First-principles data

With DFT-PBE, we obtain for NbTaN$_{2}$ in P-6m2, #187 (remark: doubtful: it includes the strain energy of another functional's geometry) an E$_{f}$ of -1.17 eV atom⁻¹.

With DFT-PBEsol, we obtain for RuIrO4 in Cmmm an E$_{f}$ of -1.04 eV atom⁻¹.

With DFT-PBEsol, we obtain for Al$_{2}$Hf$_{4}$CN in P-3m1, #164 an E$_{f}$ of -0.97 eV atom⁻¹.

Calculations on W$_{4}$Ge$_{3}$Si$_{5}$ in Amm2, #38 with DFT-PBEsol yield an E$_{f}$ of -0.27 eV atom⁻¹.

Measurements on TiO2 (rutile, P42/mnm) find a formation enthalpy of -225 kcal/mol, or -3.252 eV/atom (298 K). With rev-vdW-DF2, we obtain for titanium dioxide(B) in C2/m, #12 (remark: doubtful: it includes the strain energy of another functional's geometry) an E$_{f}$ of -3.27 eV atom⁻¹.

Calculations on Sb2Ga2Se4TeS in Pm with MACE-MPA-0 (machine-learned potential) (remark: doubtful: it includes the strain energy of another functional's geometry) yield an E$_{f}$ of -0.28 eV atom⁻¹.

With SevenNet-l3i5 (machine-learned potential), we obtain for a sheet of CuSnO2 in P4mm (1 layer) (remark: doubtful: it includes the strain energy of another functional's geometry) an E$_{f}$ of -0.83 eV atom⁻¹.

With DFT (LDA), we obtain for aluminum tantalate (AlTaO$_{4}$) in C2/m, #12 (remark: doubtful: it includes the strain energy of another functional's geometry) an E$_{f}$ of -3.33 eV atom⁻¹.

Calculations on HgMgSe$_{2}$ in R3m, #160 with DFT-PBEsol yield an E$_{f}$ of -0.71 eV atom⁻¹.

With SCAN, we obtain for Hg3Bi2S2Cl8 in C2/m (remark: doubtful: it includes the strain energy of another functional's geometry) an E$_{f}$ of -0.81 eV atom⁻¹.

Calculations on Sr6AlGaN6 in P-6 with PET-OMat-S (machine-learned potential) yield an E$_{f}$ of -0.77 eV atom⁻¹.

With DFT-PBEsol, we obtain for In$_{2}$AlSc$_{3}$N$_{6}$ in Cm, #8 an E$_{f}$ of -1.13 eV atom⁻¹.

Calculations on YCBr in C2/m, #12 with SevenNet-l3i5 (machine-learned potential) (remark: doubtful: it includes the strain energy of another functional's geometry) yield an E$_{f}$ of -1.17 eV atom⁻¹.

Calculations on Pt$_{2}$SnSe$_{6}$ in C2/m, #12 with PBE+D3(BJ) yield an E$_{f}$ of -0.38 eV atom⁻¹.

Calculations on NbVO$_{4}$ in I-4m2, #119 with DFT-PBEsol (remark: doubtful: it includes the strain energy of another functional's geometry) yield an E$_{f}$ of -2.60 eV atom⁻¹.

Calculations on 1T-chromium ditelluride with rev-vdW-DF2 yield an E$_{f}$ of -0.15 eV atom⁻¹.

With DFT-PBE, we obtain for HgZnCu$_{4}$Si$_{2}$Se$_{8}$ in C2, #5 an E$_{f}$ of -0.33 eV atom⁻¹.

Calculations on Al2InB3Sb5As in P1 with DFT-PBEsol yield an E$_{f}$ of 0.28 eV atom⁻¹.

With PET-MAD-S 1.6 (machine-learned potential), we obtain for CdPbF$_{4}$ in R-3m, #166 an E$_{f}$ of -2.53 eV atom⁻¹.

With DFT (r2SCAN), we obtain for Nb$_{3}$TaAsP$_{3}$ in Cm, #8 an E$_{f}$ of -1.00 eV atom⁻¹.

With DFT (LDA), we obtain for MoTiSi$_{2}$ in P-6m2, #187 (remark: doubtful: it includes the strain energy of another functional's geometry) an E$_{f}$ of -0.39 eV atom⁻¹.

With DFT-PBEsol, we obtain for Ti$_{2}$SnZrBa$_{4}$O$_{12}$ in Pmm2, #25 an E$_{f}$ of -3.02 eV atom⁻¹.

With MACE-MPA-0 (machine-learned potential), we obtain for Sn$_{2}$GeN$_{4}$ in I-42d, #122 an E$_{f}$ of 0.14 eV atom⁻¹.

Calculations on FeMnTe$_{2}$ in P-4m2, #115 with rev-vdW-DF2 yield an E$_{f}$ of -0.06 eV atom⁻¹.

Calculations on TeSe in C2, #5 with DFT-PBEsol yield an E$_{f}$ of -0.02 eV atom⁻¹.

Calculations on PbSnPCl in P2/m, #10 with DFT (LDA) yield an E$_{f}$ of -0.55 eV atom⁻¹.

Experimentally, RbF (Fm-3m) has a formation enthalpy of -131.8 kcal/mol (298 K). With PBE+D3(BJ), we obtain for RbF in Fm-3m an E$_{f}$ of -2.76 eV atom⁻¹.

Calculations on ZnMgSe$_{2}$ in P3m1, #156 with PBE+D4 (remark: doubtful: it includes the strain energy of another functional's geometry) yield an E$_{f}$ of -0.92 eV atom⁻¹.

Calculations on TiHfSi$_{4}$ in F222, #22 with DFT (r2SCAN) yield an E$_{f}$ of -0.48 eV atom⁻¹.

Calculations on Zn$_{8}$Au$_{5}$Ag$_{3}$ in Pm-3m, #221 with MACE-MPA-0 (machine-learned potential) yield an E$_{f}$ of -0.16 eV atom⁻¹.

Calculations on MnFeNi in Pmmm with DFT-PBEsol (remark: doubtful) yield an E$_{f}$ of 0.00 eV atom⁻¹.

With DFT-PBE, we obtain for MnFeNi2 in I-4m2 an E$_{f}$ of 0.01 eV atom⁻¹.